Simulation summary

| formula | symmetry | case | expt. | theory | remark | result |
|---|---|---|---|---|---|---|
| ordered Sn<sub>0.25</sub>Ge<sub>0.25</sub>Si<sub>0.5</sub>O<sub>2</sub> | #71 | [001], [100] shear strain component = +3% | - | DFT-PBEsol | without LO-TO splitting | top zone-centre optical mode 879 1/cm |
| Mo<sub>3</sub>NbC<sub>2</sub>N<sub>2</sub> | #156 | under biaxial strain of +3.6% in the (0001) plane | - | DFT-PBE | - | theoretical E<sub>gap</sub> 0.00 eV |
| Sn<sub>3</sub>Co<sub>7</sub>Ag<sub>2</sub> | #156 | - | - | MACE-MPA-0 (machine-learned potential) | - | shear modulus (VRH average) 20.45 GPa; polycrystalline Young's modulus (Hill) 57.76 GPa; C11 216.6 GPa; C12 110.4 GPa; C13 84.49 GPa; C33 101.5 GPa |
| BiIn<sub>2</sub>Ag<sub>2</sub> | #8 | using the Ag<sub>2</sub>In<sub>2</sub>Sn cell parameters | - | AM05 | doubtful: the k-mesh, or the interpolation on it, may be too coarse | D(E) averaged from about 0.2 eV below to about 0.2 eV above E<sub>F</sub> 0.357 states/eV per atom |
| SnCe<sub>2</sub>O<sub>6</sub> | #164 | - | - | MACE-MPA-0+D3(BJ) (machine-learned potential) | - | average volume per atom 12.6 Å³/atom |
| AgCsO | #63 | - | - | MACE-MPA-0 (machine-learned potential) | - | bulk elastic modulus 23 GPa |
| MgCdCu2O4 | P4mm | - | - | WC | - | D(E) averaged from about 0.2 eV below to about 0.2 eV above E<sub>F</sub> 0.273 states/eV per atom |
| zirconia | #137 | - | density 6.1 g/cm³ (tetragonal, high-temperature form), a = 5.11 Å (tetragonal, face-centred fluorite-type cell) | DFT-PBE | - | calculated density 5.905 g/cc; lattice parameter along the a axis 3.623 angstrom; c-axis length 5.280 angstrom |
| NbRuSr<sub>2</sub>O<sub>6</sub> | #87 | (001) biaxial strain, ε<sub>∥</sub> = -4.5%, ε<sub>⊥</sub> = 0 | - | DFT-PBE | doubtful | E<sub>strain</sub> 70.11 meV per atom |
| LaCo5 | Cccm | -3.6% uniaxial strain along [010] | unstrained LaCo5 (phase not stated): saturation moment per atom 1.18 μB (4.2 K) | DFT (LDA) | doubtful | net magnetization 0.94 μB per atom |
| WHfSbP | #44 | under biaxial strain of +2.4% in the (001) plane | - | DFT-PBE | - | lattice parameter along the a axis 3.506 angstrom; lattice parameter b 3.741 angstrom; c-axis length 11.80 angstrom; calculated density 11.05 g/cc; ⟨d<sub>NN</sub>⟩ 2.613 angstrom; shortest bond length from Sb to its first coordination sphere 2.799 angstrom |
| V<sub>2</sub>WHfO<sub>8</sub> | #35 | - | - | PBEsol+U | - | theoretical E<sub>gap</sub> 0.00 eV |